Computed values

## Fe2AgSr3O8 (Pmm2)
r2SCAN+U results
average Bader charge of Ag: 0.99 e
average Bader charge of Sr: 1.62 e
average Bader charge of Fe: 1.94 e
average Bader charge of O: -1.22 e

## Ni4PtSe8 (C2/m)
r²SCAN results
average Bader charge of Ni: 0.51 e
average Bader charge of Pt: 0.07 e
average Bader charge of Se: -0.26 e